Simulation summary

| Crystal | Theory | Remark | Thermochemical threshold energy at 0 K [eV] |
|---|---|---|---|
| gas-phase dissociative electron attachment e⁻ + InMe2(iBu) → InMe2 + iBu⁻ | ωB97M-V//ωB97X-D3(BJ) | not checked against measurements | 2.55 |
| ion-pair production in the gas phase (e + RhOBr2 → RhOBr⁺ + Br⁻ + e) | PBE0-D3(BJ)//ωB97X-D3(BJ) | not checked against measurements; a ground state's spin is unsure | 8.84 |
| gas-phase dissociative electron attachment e⁻ + Rh(EtCp)(CO)2 → Rh(CO)2 + EtCp⁻ | PBE0-D3(BJ)//ωB97X-D3(BJ) | not checked against measurements | 2.06 |
| gas-phase dissociative ionization e⁻ + Sn(O)Me → SnMe + O⁺ + 2 e⁻ | PBE0-D3(BJ)//ωB97X-D3(BJ) | not checked against measurements | 17.47 |